Computed values

When Pt(In) in IGZO (R3m) (ordered model, q = +1) is calculated with HSE06 (partly with r2SCAN force constants) + T-matrix (remark: not checked against measurements; the defect's scattering is probably a little low; a charged defect's resonance can depend on the cell's size; the real, disordered material conducts heat much less well), the lowest phonon scattering resonance frequency (sharp or broad) from phase-shift analysis is 2.6 THz.